First-principles data

Q: What does ωB97X-D3(BJ) give for gaseous Sn(OH)(dmamp) (name: (1-dimethylamino-2-methyl-2-propoxo)(hydroxo)tin)?
A: The smallest tin–oxygen internuclear separation (central atom to ligand) is 2.009 Å, the center-to-ligand d_max(Sn–O) is 2.027 Å, the r(Sn-N) is 2.368 Å, the minimum N-Sn-O angle is 75 deg, the maximum N–Sn–O valence angle is 83 deg and the O-Sn-O bond angle is 97 deg.

Q: What does PBE0-D3(BJ) give for gaseous [Sn(OiPr)2]2?
A: The shortest Sn-O bond length (center to ligand) is 1.993 Å, the longest Sn–O coordination distance at the Sn center is 2.182 Å, the partial charge on the central Sn from IAO population analysis is 0.92 e, the Q_Bader of the central Sn is 1.37 e and the r(M···M) between the two central atoms is 3.524 Å.

Q: What does ωB97X-D3(BJ) give for gaseous SnO(OH)2⁺ (doublet, cation of: dihydroxooxotin)?
A: The smallest tin–oxygen internuclear separation (central atom to ligand) is 1.886 Å, the center-to-ligand d_max(Sn–O) is 1.932 Å, the O-Sn-O bond angle (min.) is 117 deg and the largest oxygen–tin–oxygen bond angle is 123 deg.

Task: estimate the ωB97X-D3(BJ) result for gaseous Sn(OH)4⁺ (doublet, cation of: tetrahydroxotin).
Answer: smallest tin–oxygen internuclear separation (central atom to ligand) 1.893 Å, center-to-ligand d_max(Sn–O) 2.005 Å, O-Sn-O bond angle (min.) 68 deg and largest oxygen–tin–oxygen bond angle 131 deg